unmodified cobalt (0001), ordered monolayer of the phosphonic acid C4H11O3P (R-PO(OH)2 → RPO3* + H2, R = butyl), coverage 3.81 molecules nm⁻², 1 per surface cell by rev-vdW-DF2 (remark: not checked against measurements; uncertain by about 0.2 μB) → adsorption-induced change in the spin magnetic moment of the ferromagnetic slab 0.2 μB per molecule